According to ωB97M-V//ωB97X-D3(BJ), gaseous Hf(EtCp)⁻ (triplet, anion of: (ethylcyclopentadienyl)hafnium) (remark: a ground state's spin is unsure) has a singlet–triplet electronic energy gap (ES − ET) of 0.12 eV.